First-principles data

r²SCAN+rVV10 gives an adsorbed titanium cluster of 5 atoms on single-layer MoSe2 (lowest in energy among the heaped or upright isomers) a shortest Ti-Ti bond length in the cluster of 2.48 Å, a minimum distance to surface Se atoms of 2.39 Å, a net Bader charge of the cluster of 2.84 e, a Σm_Hirshfeld over the cluster atoms (spin only) of 5.4 μB and a cluster adhesion energy referenced to the unrelaxed gas-phase cluster in its supported shape (positive means bound) of 5.99 eV.